Calculated properties

Q: What does transition-state theory on rev-vdW-DF2//r2SCAN+rVV10 give for the etch step (*Si)2(*SiCl)GeCl + HCl(g) → (*Si)2GeCl2 + *SiHCl (HCl breaking the Ge-Si dimer bond; Ge in place of the reacting Si atom) on Si(100)-(2×1), with one Cl on each dimer atom (1.18 nm² cell) (remark: r2SCAN+rVV10 missed its lab check on barriers; a lower path may exist)?
A: The common logarithm of the reaction frequency per free site in s⁻¹ at 25 °C, gas supplied at 1 Torr is -24.1, the common logarithm of the reaction frequency per free site in s⁻¹ at 250 °C, gas supplied at 1 Torr is -12.5, the common logarithm of the reaction frequency per free site in s⁻¹ at 600 °C, gas supplied at 1 Torr is -6.1, the log10(k/s⁻¹) from the adsorbed state at 25 °C is -17.5 and the log10(k/s⁻¹) from the adsorbed state at 250 °C is -4.9.

Task: estimate the optB88-vdW//rev-vdW-DF2 result for Mo(CH₂CHCH₂)(CH₂CHCH)(a) → Mo(CH₂CHCH₂)(a) + CH₂CHCH(a) on the molybdenum (110) surface (remark: the same calculation in rev-vdW-DF2 missed its lab check; the barrier may be too low, as DFT didn't follow the whole path).
Answer: energy barrier for the surface reaction from the adsorbed initial state 0.90 eV

Task: estimate the ωB97M-V without VV10//ωB97X-D3(BJ) result for gaseous B(AsH3) (name: (arsine)boron) (remark: not checked against measurements).
Answer: orientationally averaged static electronic polarizability 10.1 Å3

Task: estimate the ωB97M-V//ωB97X-D3(BJ) result for gaseous MoCp2Cl2 (name: dichlorobis(cyclopentadienyl)molybdenum).
Answer: ground-state spin multiplicity (2S + 1) 1

Task: estimate the DFT-LDA result for anatase TiO2 with 2 In for Ti and 1 Mo for Ti in 8 formula units (lowest arrangement found, stress-free, space group P1, the ideal anatase cell's axes a ≤ b) (remark: not checked against measurements; the cell is polar, so this may be a frozen ferroelectric's response; includes local shifts around the defects).
Answer: ionic polarisation using formal charges 4.3 μC cm⁻²

Task: estimate the r2SCAN-D4//ωB97X-D3(BJ) result for the gas-phase dissociative electron attachment e⁻ + nPrCHO → nPr⁻ + HCO (parent molecule: butanal) (remark: not checked against measurements).
Answer: thermochemical threshold at 0 K 3.48 eV

Q: What does CCSD(T)//ωB97X-D3(BJ) give for the gas-phase abstraction GeCl2 + SiH3 → GeCl + SiH3Cl?
A: The molar reaction enthalpy Δ_rH at T = 298 K is -51.1 kJ mol⁻¹.

Task: estimate the hybrid DFT (HSE06) result for Hf₀.₅Zr₀.₅O₂ (polar orthorhombic Pca2₁) doped with Tm on 18.8% of the cation sublattice and charge-balanced by vacancies on 4.69% of O sites (stress-free, one quasi-random Hf13Zr13Tm6O61 cell, single domain, axis 1 the long one and 3 along the polarization as counted from fluorite) (remark: not checked against measurements; the polar phase is strongly distorted).
Answer: elastic stiffness C44 72 GPa, elastic stiffness C55 60 GPa and elastic stiffness C66 84 GPa

Task: estimate the r2SCAN+rVV10 result for a β-Si₃N₄(10-10) slab, initially unpassivated, carrying adsorbed chlorine at an areal density of 1.5 atoms/nm² (1.32 nm² cell) (remark: a rebuilt layer, which a real surface needn't reach).
Answer: mean Bader charge of added Cl bonded to 1 Si -0.78 e and ⟨d(Cl–Si)⟩ for added Cl bonded to 1 Si 2.035 Å

Task: estimate the DFT (r2SCAN) result for an O atom (bonded to 2 In and 2 Zn; 3.23 Å from the defect) at an O vacancy (charge 0; the missing O was bonded to 1 In, 2 Ga and 1 Zn; nearest metals Ga at 1.5 Å, Zn at 1.7 Å, Ga at 2.4 Å, In at 2.5 Å and In at 3.5 Å) in InGaZnO₄ (amorphous, quench rate = 270 K/ps) (remark: not checked against measurements; a learned potential made the glass; with the core hole its sign may differ).
Answer: initial-state contribution to the O 1s binding energy shift from the average over O atoms in the defect-free film -0.05 eV and initial-state chemical shift of the O 1s XPS binding energy from the same atom's defect-free value -0.09 eV

Q: What does binary-encounter-Bethe (BEB) theory on Hartree-Fock orbitals with an ωB97M-V threshold give for gaseous LuMe3 (name: trimethyllutetium) (remark: not checked against measurements; Hartree-Fock's electronic state may differ from DFT's)?
A: The total electron impact ionisation cross-section at 70 eV is 14.2 Å², the total electron impact ionisation cross-section at 100 eV is 13.7 Å², the total electron impact ionisation cross-section at 200 eV is 11.0 Å², the total electron impact ionisation cross-section at 500 eV is 6.76 Å² and the total electron impact ionisation cross-section at 1000 eV is 4.30 Å².

Q: What does optB88-vdW//rev-vdW-DF2 give for the reaction Ta(N(CH3)2)3N* → Ta(N(CH3)2)3* + N* on N-terminated ε-TaN(10-11) (remark: the same calculation in rev-vdW-DF2 missed its lab check; a lower path, on which other bonds change too, may exist)?
A: The energy barrier for the surface reaction from the adsorbed initial state is 2.06 eV.